Q: What does DFT-r2SCAN give for hexagonal silicon (Si) (P6₃/mmc) (hexagonal-diamond structure, in tension along [10-10], other stresses relaxed)?
A: The spacing of the Si-Si neighbours stretched most by the load at 0% strain in tension is 2.351 Å, the spacing of the Si-Si neighbours stretched most by the load at 1% strain in tension is 2.363 Å, the spacing of the Si-Si neighbours stretched most by the load at 2.5% strain in tension is 2.382 Å, the spacing of the Si-Si neighbours stretched most by the load at 5% strain in tension is 2.417 Å, the spacing of the Si-Si neighbours stretched most by the load at 7.5% strain in tension is 2.456 Å and the spacing of the Si-Si neighbours stretched most by the load at 10% strain in tension is 2.498 Å.